DFT results

formula  symmetry  system  method  calculated band gap [eV]  expt.
Ba3Bi2P4  #15  -  HSE  0.99  -
BiCrF6  #148  -  HSE  5.01  -
C3H9ClSn  #11  -  CAM-B3LYP  8.97  -
Cs2CaMn2Te4  #12  +2.4% biaxial strain in the (010) plane  HSE  2.77  -
xenon  #225  -  SCAN+rVV10  6.81  Xe (solid): band gap 9.3 eV (at normal density)
Sn2CdHgSe4  #10  on the lattice of Sn2CdHgS4  GGA-PBEsol  0.00  -
BaSr2Ti3O9  #123  +1% biaxial strain in the (100) plane  GGA-PBEsol  1.74  -
WNiP  #189  -1.2% uniaxial strain along [0001]  mBEEF  0.00  -
La4CoBiSb  Amm2  -1.5% uniaxial strain along [100]  r²SCAN  0.00  -
Rb2ZnCl2Br2  #139  -  HSE  4.23  -
Ti5Co4Ag  #123  -  MS0  0.00  -
CsRbBrI  #123  -1% uniaxial strain along [100]  B3PW91  5.43  -
1T-platinum diselenide  #164  +1% uniaxial strain along [11-20]  M06-SX  0.00  PtSe2 (1T, P-3m1): band gap 0.62 eV (film, bilayer, scanning tunneling spectroscopy)
Sn7S5Se2  #166  at 4 GPa  GGA-PBEsol  0.00  -
CeNi  Cmcm  -0.5% uniaxial strain along [010]  HISS  0.00  unstrained CeNi (Cmcm): band gap 0 eV (a metal, no gap)
Sn2SiGe2  #160  +1.2% biaxial strain in the (0001) plane  TM  0.00  -
Li10SnP2S12  #105  -  HSE12s  3.17  -
RbAlBiH  #160  -  HSE12s  1.27  -
Ba2SrUO6  Fm-3m  -  optB86b-vdW  2.34  -
CaB2S4  #66  -  DSH  3.83  -
PtCo4Ni3  #25  -1% biaxial strain in the (010) plane  HSE  0.00  -
NiAu5Ag2  #139  -  PBEsol+DMFT  0.00  -
Sc4ZrAg  #123  +2.4% biaxial strain in the (001) plane, other dimensions held  r²SCAN  0.00  -
PbGe3  #115  +1% biaxial strain in the (110) plane  HSE  0.00  -